{"compound": "Bi2Mg2Te5", "space_group": "P-3m1", "system": "pair: Bi Mg", "method": "PET-MAD, in a cluster expansion on structures that the potential relaxed and DFT didn't", "share of antisites at 1000 K by a learned potential's cluster expansion [%]": 17.8, "ordering energy by a learned potential's cluster expansion [meV per atom]": 38}
{"compound": "ZrTaB4", "space_group": "P6/mmm", "system": "pair: Ta Zr", "method": "PET-MAD, in a cluster expansion on structures that the potential relaxed and DFT didn't", "share of antisites at 1000 K by a learned potential's cluster expansion [%]": 50, "ordering energy by a learned potential's cluster expansion [meV per atom]": 11}